Computed values

| formula | symmetry | case | method | remark | result |
|---|---|---|---|---|---|
| ZrNiGa | P-62m | - | PBEsol | - | near-Fermi-level density of states (DOS, window half-width ≈ 0.4 eV) 0.500 states/eV per atom |
| Ag5In2Sn | Pmmm | - | r2SCAN+SOC | doubtful: the k-mesh, or the interpolation on it, may be too coarse | near-Fermi-level density of states (DOS, window half-width ≈ 0.4 eV) 0.318 states/eV per atom |
| SrY2Ag2Al7 | R-3m, No. 166 | Ga substitutional on Al (Ga_Al) (7-fold site), sublattice concentration 1/28 | r2SCAN | - | near-Fermi-level density of states (DOS, window half-width ≈ 0.4 eV) 0.366 states/eV per atom |
| Sc3Sn | Pm-3m, No. 221 | - | SCAN | - | near-Fermi-level density of states (DOS, window half-width ≈ 0.4 eV) 1.544 states/eV per atom |
| LaNi4Zn2 | I4/mmm, No. 139 | neutral La-on-Zn antisite (La_Zn), 28-atom host supercell | r2SCAN | - | near-Fermi-level density of states (DOS, window half-width ≈ 0.4 eV) 0.755 states/eV per atom |
| HfZr3SiC2 | Cmcm, No. 63 | - | LDA | - | near-Fermi-level density of states (DOS, window half-width ≈ 0.4 eV) 0.481 states/eV per atom |
| In2GaSb3 | C2/m | - | PBEsol | - | near-Fermi-level density of states (DOS, window half-width ≈ 0.4 eV) 0.580 states/eV per atom |
| Ca2Ni12P7 | P-6, No. 174 | Sr substitutional on Ca (Sr_Ca) (15-fold site), sublattice concentration 1/4 | r2SCAN+SOC | - | near-Fermi-level density of states (DOS, window half-width ≈ 0.4 eV) 0.539 states/eV per atom |
| Sc5AsSe4 | Immm, No. 71 | neutral As-on-Se antisite (As_Se) (site 1 of 2), 30-atom host supercell | r2SCAN | - | near-Fermi-level density of states (DOS, window half-width ≈ 0.4 eV) 0.526 states/eV per atom |
| Co5NiSe8 | I-4m2, No. 119 | neutral O in an interstitial position (O_i), 28-atom host supercell | WC | - | near-Fermi-level density of states (DOS, window half-width ≈ 0.4 eV) 0.698 states/eV per atom |
| Y4As3Te | Pmmm, No. 47 | I substitutional on Te (I_Te), sublattice concentration 1/4 | HSE12s | - | near-Fermi-level density of states (DOS, window half-width ≈ 0.4 eV) 0.234 states/eV per atom |
| Ba2NbSnO6 | Fm-3m, No. 225 | - | PBEsol | - | near-Fermi-level density of states (DOS, window half-width ≈ 0.4 eV) 0.214 states/eV per atom; G_VRH 64.41 GPa; Young's modulus (Voigt–Reuss–Hill average) 167.2 GPa; ω_max(Γ) of the simulation cell 721.4 cm-1; ν_VRH 0.298; longitudinal wave speed cL in a polycrystal 5.844 km/s |